Calculated properties

SrO3 (strontium oxide) in Aea2 / DFT-LDA (remark: doubtful: it relaxed to a cell whose proportions differ from the given one's by over 8%) / E_f -1.75 eV/atom
HfZrRh2As2 (hafnium zirconium rhodium arsenide) in R3m / rMGGAC / hole eff. mass (directional harmonic avg.) 0.311 m_0
Ga3BiS2Te4 in R3m / rVV10 / N(E) within ~0.2 eV of EF 0.384 states/eV per atom
Zr4PdHg intermetallic in P4/mmm / HSE06 hybrid DFT (remark: without LO-TO splitting) / highest-frequency Γ mode without LO–TO splitting 222 cm⁻¹